Simulation summary

Formula	Symmetry	Theory	Result
monoclinic GeO5SnSr	C2/c	a calculation of effective masses (r2SCAN on HSE06's structure, without spin-orbit coupling)	lowest hole effective mass in any crystal direction 1.51 m0; mh* along the heaviest direction 25.33 m0; energy separation between the highest and second-highest valence bands at the VBM k-point 0.52 eV; smallest vertical gap to the next band up among states near the conduction band edge 2.65 eV; minimum VB1–VB2 splitting over states near the VBM 0.20 eV
hexagonal MgO2Zn	P-6m2	a calculation of effective masses (r2SCAN on HSE06's structure, without spin-orbit coupling)	lowest hole effective mass in any crystal direction 0.47 m0; mh* along the heaviest direction 2.87 m0; energy separation between the highest and second-highest valence bands at the VBM k-point 1.57 eV; smallest vertical gap to the next band up among states near the conduction band edge 5.00 eV; minimum VB1–VB2 splitting over states near the VBM 1.50 eV
tetragonal Ba2HgO6W	I-42m	a calculation of effective masses (r2SCAN on HSE06's structure, without spin-orbit coupling)	lowest hole effective mass in any crystal direction 3.53 m0; mh* along the heaviest direction 10.57 m0; energy separation between the highest and second-highest valence bands at the VBM k-point 0.00 eV; smallest vertical gap to the next band up among states near the conduction band edge 0.35 eV; minimum VB1–VB2 splitting over states near the VBM 0.00 eV
tetragonal AgKSe	P4/nmm	a calculation of effective masses (r2SCAN on HSE06's structure, without spin-orbit coupling)	lowest hole effective mass in any crystal direction 0.64 m0; mh* along the heaviest direction 44.05 m0; energy separation between the highest and second-highest valence bands at the VBM k-point 0.00 eV; smallest vertical gap to the next band up among states near the conduction band edge 2.05 eV; minimum VB1–VB2 splitting over states near the VBM 0.00 eV; direction-averaged effective mass of electrons or holes, whichever is heavier (r2SCAN) 0.95 m0